PBE predicts that HfSi4Ge5 in Cm has an E_form of 0.17 eV per atom. PBE+D3(BJ) gives monoclinic NbPt₃S₆Se₂ in P2/m an E_form of -0.53 eV per atom. PBE gives cubic CoCu₂ in Fm-3m an E_form of 0.66 eV per atom. PET-OMat-S (machine-learned potential) gives monoclinic ordered Hf₀.₄Zr₀.₆N in C2/m an E_form of -1.82 eV per atom. PBEsol gives monoclinic HgSTe₅Zn₅ in Cm an E_form of -0.37 eV per atom. MS2 predicts that tetragonal AgBr₂Cu in P-4m2 has an E_form of -0.21 eV per atom. r²SCAN predicts that KScAg4O4 in I-4m2 has an E_form of -1.05 eV per atom. r²SCAN gives ZrTiGe2 in P4/mmm an E_form of -0.66 eV per atom. PET-MAD-S 1.6 (machine-learned potential) predicts that trigonal ordered ZrGe₀.₇₅Sn₀.₂₅ in P3m1 has an E_form of -0.09 eV per atom. PET-MAD-S 1.6 (machine-learned potential) predicts that AsGa2AlN4 in Pm has an E_form of -0.43 eV per atom. SevenNet-0 (machine-learned potential) predicts that orthorhombic Ag₃Li₃Sn₂ in Pmm2 has an E_form of -0.27 eV per atom. PBE predicts that monoclinic ordered Sc₀.₅Ga₀.₅N in C2/m has an E_form of -0.92 eV per atom. PW91 predicts that monoclinic CdO₄Sn₃ in Cm has an E_form of -1.06 eV per atom. PBEsol predicts that a two-dimensional crystal of niobium ditelluride has an E_form of -0.41 eV per atom. LDA predicts that tetragonal trimolybdenum phosphide in I-42m (remark: doubtful: it includes the strain energy of another functional's geometry) has an E_form of -0.42 eV per atom. PET-OMat-S (machine-learned potential) predicts that trigonal AuNiSn₂ in P-3m1 has an E_form of -0.23 eV per atom. r²SCAN gives orthorhombic NbSi₂W in Pmc2₁ an E_form of -0.26 eV per atom. PBE predicts that monoclinic Al₅Co₂Pt₃ in C2/m has an E_form of -0.80 eV per atom. LDA gives tetragonal ordered Zr₀.₅Hf₀.₅O₂ in I-4m2 an E_form of -3.82 eV per atom. r2SCAN+rVV10 gives orthorhombic PbSSeSn in Pmc2₁ an E_form of -0.61 eV per atom. PBEsol gives zinc-blende magnesium selenide in F-43m an E_form of -1.21 eV per atom. In the lab, MgSe (NaCl type (B1), Fm-3m) shows a formation enthalpy of -272 kJ/mol (298 K). SevenNet-l3i5 (machine-learned potential) gives orthorhombic PZT 50/50 in Pmm2 an E_form of -2.35 eV per atom. PBE predicts that orthorhombic IrO₄W in Pmmm has an E_form of -1.30 eV per atom. SevenNet-l3i5 (machine-learned potential) gives cubic manganese disulfide in Pa-3 an E_form of -0.46 eV per atom. As measured, MnS2 (hauserite, Pa-3) has a formation enthalpy of -223.8 kJ/mol (298.15 K).